Computed values

Within r2SCAN+rVV10, the etch step (*O)SiF3 + CH3F(g) → *OCH3 + SiF4(g) (CH3F breaking the last Si-O back bond; once the site has reacted with 1 HF) on α-quartz SiO2(0001) with 9.7 geminal silanols per nm² (1.44 nm² cell) is found to have a zero-point vibrational energy (ZPVE) correction to the pre-reaction adsorption energy of 0.02 eV. The reaction OH* + MeOH → OMe* + H2O (surface group's replacement) on hydroxylated wurtzite ZnO(0001), with 5.6 bridging OH per nm² (1.08 nm² cell) was studied in r2SCAN+rVV10 (remark: the polar slab has an unscreened field), where its zero-point vibrational energy (ZPVE) correction to the adsorption energy of the reactant before it reacts equals 0.00 eV.